## Ca5As4P4 (space group C2/m), Bi substituting for As, 1 in 8
r2SCAN results
lattice constant a: 7.095 Å
lattice constant b: 12.32 Å
lattice constant c: 7.690 Å
mean distance from the doped site to its nearest neighbour: 2.587 Å
change in volume per atom: 2.657 %

## YCuSe2 (space group P3m1)
r2SCAN results
lattice constant a: 4.081 Å
lattice constant c: 6.409 Å